First-principles data

[r²SCAN+rVV10] hydroxylated rutile SnO2(110), with 4.7 terminal OH and 4.7 bridging OH per nm², after adsorbing 4.7 HCl per nm², 1.29 nm² surface cell (remark: from a provisional projection; sensitive to the slab's thickness): bond-averaged Cl-Sn ICOHP for added Cl atoms with Sn coordination number 1 = -4.88 eV, mean Cl-Sn bond order (ICOBI) for added Cl bonded to 1 Sn = 0.64